DFT results

formula	space group	case	method	ionization energy [eV]
GeSi2N4	P21/m	(010) surface, 7.4 Å film	PBE+D3(BJ)	5.8